compound & symmetry & case & theory & result \\
\hline
ordered ZnS$_{0.5}$Te$_{0.5}$ & R3m & - & DFT (PBE) & lattice parameter a 4.120 Å; lattice parameter c 20.19 Å \\
dhcp metallic silver & - & - & DFT (PBE) & density of states N(E) averaged over approximately E$_F$ ± 0.2 eV 0.274 states/eV per atom; average Fermi velocity 13.96 10⁵ m/s \\
Sn (elemental tin) & - & (111)-cut slab, ca. 8 Å thick, outermost tin exchanged for antimony & DFT (PBEsol) & ⟨d$_{NN}$⟩ 3.300 Å; separation of the outermost nuclei along the surface normal 5.352 Å; nearest-neighbor distance between a substituted site and the rest of the film 3.300 Å \\
Al2InGa3N6 & P31m & - & DFT (PBEsol) & elastic constant C$_{33}$ 348.3 GPa; elastic constant C$_{44}$ 86.77 GPa; Γ-point frequency of the computational cell's topmost phonon branch 728.4 1/cm; Voigt-Reuss-Hill Poisson ratio ν$_{VRH}$ 0.269; Vickers hardness predicted by an empirical model 15.06 GPa; polycrystalline longitudinal sound velocity 7.582 km/s \\